Simulation summary

formula  system  functional  remark  segregation energy relative to a substitutional site in bulk Cu (negative = favorable segregation) [eV]
Ni at the Σ5 (001) twist grain boundary in fcc Cu  substituting for Cu 2.8 Å from the boundary plane, one solute atom per 0.64 nm²  r2SCAN  this method missed its lab check  0.01